DFT results

triclinic Li2PbSnCl8 (space group P-1, No. 2)
functional: r²SCAN+rVV10 shifted to the HSE06 gap
refractive index n (λ → ∞): 1.85
ion-clamped dielectric constant: 3.44
refractive index at 589 nm: 1.90
birefringence in the long-wavelength limit: 0.077
birefringence (λ = 589 nm): 0.087
V_d: 25

orthorhombic Mg2MnN3 (space group Cmc21, No. 36)
functional: r²SCAN shifted to the HSE06 gap
refractive index n (λ → ∞): 2.59
ion-clamped dielectric constant: 6.73
refractive index at 589 nm: 2.93
birefringence in the long-wavelength limit: 0.193
birefringence (λ = 589 nm): 0.290
threshold energy for direct absorption of 1 per micrometer: 1.85 eV

LiHfRhSn (space group F-43m)
functional: r²SCAN shifted to the HSE06 gap
refractive index n (λ → ∞): 3.92
ion-clamped dielectric constant: 15.4
refractive index at 589 nm: 5.03
threshold energy for direct absorption of 1 per micrometer: 2.30 eV
theoretical absorption onset energy minus bandgap: 0.56 eV
threshold energy for direct absorption of 10 per micrometer: 2.31 eV

Tl3NiMn2Cl9 (space group P-3m1)
functional: r²SCAN+U shifted to the HSE06 gap
refractive index n (λ → ∞): 1.99
ion-clamped dielectric constant: 3.95
refractive index at 589 nm: 2.05
birefringence in the long-wavelength limit: 0.001
birefringence (λ = 589 nm): 0.003
V_d: 23

hexagonal Rb3V2Br9 (space group P63/mmc, No. 194)
functional: r²SCAN+U+rVV10 shifted to the HSE06 gap
refractive index n (λ → ∞): 1.89
ion-clamped dielectric constant: 3.59
refractive index at 589 nm: 1.98
birefringence in the long-wavelength limit: 0.007
birefringence (λ = 589 nm): 0.011
threshold energy for direct absorption of 1 per micrometer: 2.47 eV

monoclinic C16H10Se4 (space group P21/c, No. 14)
functional: r²SCAN+rVV10 shifted to the HSE06 gap
refractive index n (λ → ∞): 2.19
ion-clamped dielectric constant: 4.79
refractive index at 589 nm: 2.38
birefringence in the long-wavelength limit: 0.523
birefringence (λ = 589 nm): 0.773
threshold energy for direct absorption of 1 per micrometer: 1.90 eV

orthorhombic GaTa4Te6Se2 (space group Imm2, No. 44)
functional: r²SCAN+rVV10 shifted to the HSE06 gap
refractive index n (λ → ∞): 3.78
ion-clamped dielectric constant: 14.3
refractive index at 589 nm: 3.37
birefringence in the long-wavelength limit: 0.164
birefringence (λ = 589 nm): 0.602
threshold energy for direct absorption of 1 per micrometer: 1.04 eV

orthorhombic Ag2CuCl2F (space group Cmc21, No. 36)
functional: r²SCAN+rVV10 shifted to the HSE06 gap
refractive index n (λ → ∞): 2.20
ion-clamped dielectric constant: 4.84
refractive index at 589 nm: 2.41
birefringence in the long-wavelength limit: 0.103
birefringence (λ = 589 nm): 0.245
threshold energy for direct absorption of 1 per micrometer: 2.44 eV